Crystal, Space group, Method, Remark, net magnetic moment μ [μ_B/atom]
Sc5HfN6, "C2/m, monoclinic", DFT-r2SCAN, -, 0.00
La4SnTe3, I4/mmm, r2SCAN+rVV10, -, 0.00
vacancy-ordered double perovskite Rb2PtCl6, "Fm-3m, cubic", DFT-HSE06, -, 0.00
PbSc4Te3, I4/mmm, DFT-r2SCAN, -, 0.00
HfRu6P4, "P-6m2, hexagonal", DFT-r2SCAN, -, 0.00
Ni15Zn4Sb, P4/mmm, DFT-r2SCAN, the magnetic order is undecided, 0.00
Sr3Sc2Ge3O12, Ia-3d, DFT-r2SCAN, -, 0.00
Ca2SnO4, Pbam, DFT-r2SCAN, -, 0.00
Rh4Zn3Sb, "I4/mmm, tetragonal", DFT-r2SCAN, -, 0.00
Ti2TaAlC2, "P6_3/mmc, hexagonal", r2SCAN+rVV10, -, 0.00
ThBe13, Fm-3c, DFT-r2SCAN, -, 0.00
ScAl7N8, "Cm, monoclinic", r2SCAN+rVV10, -, 0.00